According to hybrid DFT (HSE06), the (1 0 0) surface of Rb$_{2}$NaZrOF$_{5}$ [I4mm, No. 107] (6.1 Å thick film) has an ionization potential of 7.2 eV. According to hybrid DFT (HSE06), a Vac$_\text{Cu}^{0}$ center (4-fold site) in Sr$_{2}$IrCu$_{3}$Ga$_{4}$ [P-4m2, No. 115] (supercell size: 30 atoms, reference: pure elements) (remark: doubtful: it includes the strain energy of another functional's geometry) has a formation energy of 0.4 eV. According to SevenNet-0 (machine-learned potential), the (1 0 0) surface of Rh$_{5}$Ge$_{3}$ [Pbam, No. 55] (13.5 Å thick film) has a surface energy of 1.4 J/m². According to r2SCAN+D3(BJ), a Se$_\text{Al}$ center in rhombohedral BiAlO$_{3}$ (1/8 substitution) has a calculated widest gap near the Fermi level of 2.659 eV and a calculated gap between filled and empty levels of 0.000 eV. At the DFT (r2SCAN) level, Sc$_{4}$GaGeC$_{2}$ [P-6m2, No. 187] shows a formation energy of -0.7 eV per atom. At the OFR2 level, Cu$_{2}$InGaSe$_{4}$ [I-4, No. 82] shows a formation energy of -0.4 eV per atom. According to DFT (r2SCAN), In$_{2}$Ga$_{3}$As$_{4}$Sb [F222, No. 22] has a lattice constant a of 5.918 Å, a lattice constant b of 5.919 Å and a lattice constant c of 29.86 Å. According to optB88-vdW, Sn substituting for Ni in Ni3N [P6322] (1 in 18) (remark: doubtful: it includes the strain energy of another functional's geometry) has a substitution energy of 1.5 eV. According to DFT (r2SCAN), HfTiS$_{2}$ [Imm2, No. 44] has a volume of 16 Å³ per atom. At the hybrid DFT (HSE06) level, the (0 1 0) surface of Pb$_{2}$CdS$_{2}$Se [P1, No. 1] (8.4 Å thick film) shows an ionization potential of 5.4 eV. At the DFT (LDA) level, the (0001) surface of Ta$_{2}$W$_{2}$Mo [R-3m, No. 166] (13.7 Å thick film) (remark: doubtful: it includes the strain energy of another functional's geometry) shows a surface energy of 3.8 J/m². At the DFT (LDA) level, a Te$_\text{As}$ center in InAl$_{3}$N$_{3}$As [Pm, No. 6] (1/4 substitution) shows a density of states within about 0.4 eV of the Fermi level of 0.099 states/eV per atom. At the hybrid DFT (HSE06) level, a neutral Rh-on-Mn antisite (site 3 of 3) in La2Mn3RhP4 [P-4m2] (30-atom cell) shows a density of states within about 0.4 eV of the Fermi level of 0.368 states/eV per atom, a spin polarisation near the Fermi level of -9.03 %, a net spin moment of the cell of 30.16 μB and a largest spin moment on one atom of 3.795 μB. At the v2-sregTM level, NiAg$_{8}$ [I4/mmm, No. 139] shows a density of states within about 0.4 eV of the Fermi level of 0.419 states/eV per atom. At the HSEsol level, CrNiGe [Cmcm, No. 63] shows a density of states within about 0.4 eV of the Fermi level of 0.298 states/eV per atom and a largest spin moment on one atom of 3.331 μB. At the r2SCAN+D3(BJ)-ATM level, the (11-20) surface of TiNbCAs [P-3m1] (8.1 Å film) shows a surface energy of 2.6 J/m².